Computed values

crystal  system  theory  remark  result
V_O containing one H in amorphous In_3Ga_1Zn_2O_x  averaged over sites, E$_{F}$ = CBM, ½O$_{2}$ and ½H$_{2}$ references  HISS  a learned potential made the glass; not checked against measurements; some of its traps are shallow in r2SCAN, and may ionise in a larger cell  defect formation energy, q = -1 4.76 eV
low-density amorphous InGaZnO$_{4}$ (mass density 5.24 g/cm³) containing an F_i defect  fluoride site in the -1 state, F–cation distances 2.21 Å (Zn), 2.22 Å (In), 2.63 Å (In), E$_{F}$ at the CB edge, vs. ½F$_{2}$  HSE06  a learned potential made the glass; not checked against measurements; one site in one model  defect formation energy, q = -1 -3.48 eV
Mo(HN(CH3)2)(N(CH3)2)3(NH2) adsorbed on Mo/N-terminated β-Mo2N(001)  -  RPBE//rev-vdW-DF2  the same calculation in rev-vdW-DF2 missed its lab check  formation energy taking Mo(s), CH$_{4}$(g), NH$_{3}$(g) and H$_{2}$(g) as the reference states 9.81 eV
SiH$_{3}$ on Ru(0001) in the presence of preadsorbed acac (1.9 ligands/nm²)  1.59 nm² cell, acac: acetylacetonate  r²SCAN+rVV10//rev-vdW-DF2  the same calculation in rev-vdW-DF2 missed its lab check on clean surfaces; a bond is so stretched that an adsorbate may be little more than its pieces  formation energy relative to SiH$_{4}$(g) and H$_{2}$(g) -2.74 eV
CF3 adsorbed on Mo(110)  -  RPBE//rev-vdW-DF2  the same calculation in rev-vdW-DF2 missed its lab check  formation energy referenced to gas-phase HF, CH$_{4}$ and H$_{2}$ 2.85 eV
CHCHCHCHCCHC(ads) on Rh(111)  -  r²SCAN+rVV10//rev-vdW-DF2  the same calculation in rev-vdW-DF2 missed its lab check; the slab's lower magnetic state isn't used  formation energy relative to CH$_{4}$(g) and H$_{2}$(g) 6.95 eV
near-interfacial oxygen vacancy in the Al$_{2}$O$_{3}$/GaN(0001) system  interface 2 between GaN (N face, (000$\bar{1}$)) and amorphous Al$_{2}$O$_{3}$, 3.8 Å into the Al$_{2}$O$_{3}$, 4 Al nearest neighbours, E$_{F}$ at VBM (GaN), with respect to O$_{2}$ molecules  HSE06  one site in one model; not converged with the cell's size; a lower structure may be missing; not checked against measurements  formation energy (q = +2) -0.14 eV
CCHCO adsorbed on CH$_{3}$C-precovered Ir(111) with 4.8 CH$_{3}$C per nm²  supercell area of 1.03 nm²  RPBE//rev-vdW-DF2  the same calculation in rev-vdW-DF2 missed its lab check on clean surfaces  formation energy referenced to gas-phase CH$_{4}$, H$_{2}$O and H$_{2}$ 5.18 eV; change in adsorption energy relative to the clean surface (positive = weaker binding) 0.53 eV
CNH$_{2}$(ads) on W(110)  -  rev-vdW-DF2  this method missed its lab check  formation energy referenced to gas-phase CH$_{4}$, NH$_{3}$ and H$_{2}$ 0.21 eV
Cu(111)-adsorbed Si(CH$_{3}$)(OC(CF$_{3}$)(CHC(CF$_{3}$)(O)))  -  r²SCAN+rVV10//rev-vdW-DF2  the same calculation in rev-vdW-DF2 missed its lab check  ΔE$_{f}$ (references: CH$_{4}$(g), SiH$_{4}$(g), H$_{2}$O(g), HF(g), H$_{2}$(g)) 9.02 eV
Cl-for-O substitution in amorphous Ga-Zn oxide with 1 Ga to every 1 Zn  O site originally coordinated by two Ga (1.84, 1.89 Å) and one Zn (1.91 Å), Fermi level at the CBM, referenced to ½Cl$_{2}$ and ½O$_{2}$  r2SCAN  a learned potential made the glass; not checked against measurements; one site in one model; in a larger cell the conduction band may take its electrons; includes a lasting rearrangement of the glass  defect formation energy, q = -1 2.45 eV
Ti(NH3)CpCl2 adsorbed on N/Ti-terminated TiN(100)  -  rev-vdW-DF2  this method missed its lab check; some starts fell apart, so it may be short-lived  energy of formation from Ti(s), CH$_{4}$(g), HCl(g), NH$_{3}$(g) and H$_{2}$(g) 0.02 eV
SiFN(CH3)2 adsorbed on Si-terminated tetragonal MoSi2(112)  -  optB88-vdW//rev-vdW-DF2  the same calculation in rev-vdW-DF2 missed its lab check; the surface itself rearranges  ΔE$_{f}$ (references: CH$_{4}$(g), NH$_{3}$(g), SiH$_{4}$(g), HF(g), H$_{2}$(g)) -0.88 eV
Ti(cyclo[CCHCHCHCHCH])(C6H6) adsorbed on Si-terminated C54-TiSi2(111)  -  optB88-vdW//rev-vdW-DF2  the same calculation in rev-vdW-DF2 missed its lab check  formation energy E$_{f}$ with respect to solid titanium and gaseous CH$_{4}$ and H$_{2}$ 11.07 eV